{"compound": "α-strontium metatantalate", "system": "temperature: 300", "method": "r2SCAN meta-GGA", "lattice thermal conductivity along c at 300 K by the Boltzmann equation in r2SCAN [W/(m K)]": 3.73}
{"compound": "Pr2Pt2O7", "space_group": "Fd-3m", "system": "temperature: 300", "method": "r²SCAN+rVV10", "lattice thermal conductivity along c at 300 K by the Boltzmann equation in r2SCAN [W/(m K)]": 15.67}